First-principles data

formula, space group, case, functional, formation energy [eV/atom], experiment
cubic spinel cadmium chromite, -, -, r2SCAN+U, -2.12, -
LiV3O4, C2/m, -, r2SCAN+U, -2.32, -
tetragonal CsCa₄Bi₃, #123, -, GGA-PBE, -0.72, -
tetragonal FeF₂ (ferrous fluoride), #122, -, r2SCAN+U, -2.26, FeF2 (P42/mnm): formation enthalpy -711.3 kJ/mol (298 K)
triclinic BrCl (bromine chloride), #1, -, r2SCAN+rVV10, -0.05, -
monoclinic AgAlSi₂O₆, #15, -, GGA-PBE, -2.36, -
orthorhombic Sr₂Sc₂S₅, #63, -, r2SCAN+rVV10, -2.30, -
hexagonal PbS (lead(II) sulfide), #189, -, GGA-PBE, -0.39, "PbS (Fm-3m): formation enthalpy -100.4 kJ/mol, or -0.5203 eV/atom (298 K)"
monoclinic YCu₃Ga₄O₁₂, #12, -, r²SCAN, -1.74, -
orthorhombic CsMnFeSe₃, #20, -, r²SCAN, -0.96, -
hexagonal NiAlO₂, #194, non-spin-polarized, r²SCAN, -2.22, -
monoclinic CdCrSe₂, #8, -, r²SCAN, -0.63, -
Os2VAl, P4/mmm, -, r²SCAN, -0.52, -
Pb(OH)I, Pnma, -, r2SCAN+rVV10, -1.07, -
tetragonal BaI₂ (barium iodide), #129, -, vdW-DF-cx, -1.81, "BaI2 (PbCl2 type, Pnma): formation enthalpy -144 kcal/mol (298 K)"
cubic La₃Bi, #221, -, GGA-PBE, -0.52, -
tetragonal UAu₃Al₄, #123, -, r²SCAN, -0.51, -
tetragonal ReMn₆Ir₆, #107, -, r²SCAN, -0.41, -
monoclinic ordered LiIn₀.₅Al₀.₅S₂, #7, -, r²SCAN, -1.31, -
Cu2Sb, Fm-3m, -, r2SCAN+rVV10, 0.16, "Cu2Sb (γ, P4/nmm): formation enthalpy -12.6 kJ/mol, or -0.0435 eV/atom"
tetragonal CrReF₆, #139, -, r2SCAN+U, -2.45, -
cubic SBr₄ (sulfur tetrabromide), #217, -, r2SCAN+rVV10, 0.03, -
tetragonal YPaO₄, #123, -, r²SCAN, -4.02, -
orthorhombic YCuMgSeS₂, #63, -, HSE, -1.46, -
tetragonal Na₂PbHfF₈, #82, -, r²SCAN, -3.36, -
tetragonal LaMgIr₂Si, #129, -, GGA-PBE, -0.86, -
orthorhombic ErSCl, #59, -, GGA-PBE, -2.22, -
CeIrCd2, Cmcm, -, r²SCAN, -0.48, -
monoclinic Li₃Ca₄C₆N₃(CN₂), #8, -, r²SCAN, -0.63, -
orthorhombic Ti₃VO₈, #65, -, r²SCAN, -3.12, -
orthorhombic Cu₂GeS₃ (copper germanium sulfide), #36, -, r²SCAN, -0.40, "Cu2GeS3 (Cc): formation enthalpy -226 kJ/mol (298 K, EMF)"
cubic CuCo₂S₄ (copper cobalt sulfide), #227, -, r2SCAN+rVV10, -0.54, -